vdW-DF-C09 gives Tl$_{2}$CuAuI$_{6}$ (I4/mmm) a formation energy of -0.63 eV/atom.
r2SCAN predicts that MgBeMn$_{2}$Te$_{4}$ (R3m) (remark: not the ground state) has a formation energy of -0.61 eV/atom.
PBEsol predicts that ordered Cd$_{0.5}$Zn$_{0.5}$Se$_{0.25}$Te$_{0.75}$ (Pmm2) has a formation energy of -0.42 eV/atom.
LDA predicts that Mg$_{2}$ZnAl (Amm2) has a formation energy of -0.03 eV/atom.
RPA@r2SCAN predicts that Mg2NiPdO6 (R3) has a formation energy of -1.57 eV/atom.
r2SCAN predicts that MnCu4ZnGaSn (P4/mmm) (remark: doubtful: it includes the strain energy of another functional's geometry) has a formation energy of 0.00 eV/atom.
r2SCAN gives Ca2NiZn2 (Immm) (remark: doubtful: it includes the strain energy of another functional's geometry) a formation energy of -0.21 eV/atom.
RPA@r2SCAN gives HgSbTe$_{2}$ (Amm2) a formation energy of 0.02 eV/atom.
PBEsol predicts that CaRhPtSi$_{2}$ (I$\bar{4}$m2) has a formation energy of -0.99 eV/atom.
HSE06+D3(BJ) gives C2H6Se6 (P21/c) (remark: doubtful: it includes the strain energy of another functional's geometry) a formation energy of 0.27 eV/atom.
r2SCAN gives Y$_{2}$PdPtGa$_{4}$Al$_{8}$ (I4/mmm) a formation energy of -0.66 eV/atom.
MACE-MPA-0 (machine-learned potential) gives WC-type ZrTe a formation energy of -0.88 eV/atom.